First-principles data

At the PBE+U level, Na4Eu2SnAs4 (space group Cc) shows a net spin moment of 0.64 Bohr magnetons per atom. At the PBEsol level, monoclinic ordered NbAs₀.₅P₀.₅ (space group No. 8) (uniaxial [001] strain of +1%) shows a maximum distance from As to its first-shell neighbors of 2.620 angstrom and a mean lateral strain ε_lat of -0.334 %.